DFT results

zinc-blende GaAs [F-43m], Co on Ga's site, charge -1, spin 3/2, about Td symmetry, nucleus: Ga with 4 As at 2.45 to 2.46 Å, 6.94 Å from the atom with the most spin, mean of 12 alike | DD-PBE0 on HSE06 geometries | net spin on the atom (in its Voronoi cell) 0.000 electrons
m-ZrO$_2$, chlorine–fluorine complex ($\mathrm{Cl_{O}}$–$\mathrm{F_{O}}$), charge -1, spin 1/2, on the O site with 3 Zr at a mean 2.09 Å and the O site with 3 Zr at a mean 2.09 Å, about C1 symmetry, nucleus: Cl with 4 Zr at 2.41 to 3.04 Å, 1 F at 2.64 Å and 3 O at 2.64 to 2.76 Å, part of the defect, 2.49 Å from the atom with the most spin | HSE06 hybrid DFT (remark: this charge is never the stable one) | quadrupole coupling eQVzz/h of ³⁵Cl 8.21 MHz | field-gradient asymmetry η 0.63 | net spin on the atom (in its Voronoi cell) 0.013 electrons | net p spin on the atom (in its PAW sphere) -0.002 electrons | net d spin on the atom (in its PAW sphere) 0.004 electrons
SiIN(CH$_3$)$_2$* on tetragonal MoSi$_2$(110) (Mo/Si termination) | optB88-vdW//rev-vdW-DF2 (remark: the same calculation in rev-vdW-DF2 missed its lab check; an adsorbate has partly split; some starts fell apart, so it may be short-lived) | formation energy (against CH4(g), NH3(g), SiH4(g), HI(g) and H2(g)) -1.19 eV
cubic W [Pm$\bar{3}$n], bromine interstitial, energetically preferred site, Br with 5 neighboring W, referenced to Br$_2$ gas | r2SCAN meta-GGA (remark: not checked against measurements) | solution energy (without zero-point energy) 9.20 eV | solution energy (with zero-point energy) 9.25 eV
clean (001)-oriented C54 TiSi$_2$ surface, Br atom (bonded to Ti, and to Ti of the surface; Br-Ti 2.87 Å, Br-surface Ti 2.71 Å; one of 2 alike) of intact adsorbed TiBr4, adsorbed at a surface density of 0.64 × 10¹⁴ per cm² | RPBE ΔSCF on r2SCAN+rVV10 geometries (remark: not checked against measurements; the thin slab distorts; the surface is metastable, as it has a lower form; partly dissociated, with a bond stretched by over 18%) | core-level Br 3d5/2 binding-energy shift (relative to Br bonded to Ti in gaseous TiBr4, after adding the adsorbate-free surface's work function) -3.28 eV
AlSb [F-43m], S on Sb's site, charge +1 | DFT (PBEsol) | on-site force constant of S (in any direction) 5.1 eV/Å²
corundum (Al$_2$O$_3$), rhenium substituting for aluminum, charge -1, spin 1/2, about C1 symmetry, nucleus: Al with 6 O at 1.81 to 2.00 Å, 3.28 Å from the atom with the most spin | r2SCAN on HSE06 geometries | quadrupole coupling eQVzz/h of ²⁷Al -3.91 MHz | net spin on the atom (in its Voronoi cell) 0.003 electrons
HI adsorbed on Si-terminated PtSi(011) (axes b < a < c) precovered with 6.3 I per nm², 1.58 nm² cell | r2SCAN+rVV10//rev-vdW-DF2 (remark: the same calculation in rev-vdW-DF2 missed its lab check on clean surfaces; the surface itself rearranges) | adsorption energy (negative if bound) -0.28 eV